1. Nb2TiVS2O6 [Amm2]: HSE (remark: doubtful: it includes the strain energy of another functional's geometry) formation energy referenced to the Cmmm phases of Nb₂TiVO₈ and Nb₂TiVS₈ 97.92 meV atom⁻¹